DFT results

Nb5Si3 (space group I4/mcm), (310) surface / r²SCAN / E_surf 2.57 J/m2
ScZrN2 (space group R-3m) / r²SCAN / calculated density 5.82 g/cm3 / energy above the convex hull of competing phases 11 meV per atom / cohesive energy per atom 6.91 eV/atom / total DOS at the Fermi energy 0.24 per eV per atom
Hg4Sn3 (space group R-3m) / r²SCAN / average volume per atom 26.2 Å³/atom
KMgPO4 (001) surface (space group P2_1) / r²SCAN / VBM depth below vacuum 5.90 eV
CuAlGe2N4 (space group Pc) / r2SCAN+rVV10 with the gap of HSE06, with independent particles / highest principal refractive index n_max (λ → ∞) 2.28 / effective single-oscillator energy 7.8 eV
ZrNbB4 (space group P6/mmm) / r²SCAN / electrical resistivity at 300 K 6.6 μΩ cm
Ba2PbTiO6 (space group Amm2) / r²SCAN / splitting between the lowest and next conduction bands at the conduction band minimum 2.61 eV / minimum energy spacing between the highest and second-highest valence bands near the band edge 0.00 eV / smallest principal effective mass of holes 0.60 m0 / m_h* along the heaviest direction 5.71 m0 / energy separation between the VBM and the opposite-spin valence band edge 0.00 eV / VB1–VB2 splitting at the VBM 0.29 eV
MgTi2N3 (space group C2/m) / GGA-PBEsol / heat of formation -1.62 eV/atom
Sc3As2Te (space group P-3m1) / GGA-PBEsol / calculated density 5.36 g/cm3 / energy above the convex hull of competing phases 27 meV per atom / total DOS at the Fermi energy 0.27 per eV per atom
HgZn2Sb3 (space group P2_1/c), temperature: 300 / Boltzmann equation in r2SCAN / average phonon linewidth-to-frequency ratio at 300 K from the Boltzmann transport equation with r2SCAN 5.68 % / relative coherence contribution to the lattice thermal conductivity at 300 K (BTE, r2SCAN) 18.07 %
BeAl2GeN4 (space group I-42m), (102) surface / r²SCAN / E_surf 2.44 J/m2
HoCo2B2 (space group I4/mmm) / phonons alone in r2SCAN, at 300 K / electron λ_mfp (300 K, r2SCAN) 12.2 nm
LiNbO3-type MgTiO3 (space group R3c) / r²SCAN / shear modulus of elasticity 90 GPa / E-modulus 230 GPa
Mn3Co (space group Immm) / r²SCAN (remark: the magnetic order is undecided) / maximum magnetic moment on an individual atom 3.49 μB / spontaneous magnetization 0.00 T / absolute value of the spin polarization at E_F 0.00 % / energy gain of the FM state over the most stable alternative spin configuration -215 meV per magnetic atom
SrNb2O4 (space group Pbcm) / r2SCANh / computed band-gap energy 1.93 eV
NaSiAsS (106) surface (space group Amm2) / r2SCAN+rVV10 / E_surf 0.19 J/m2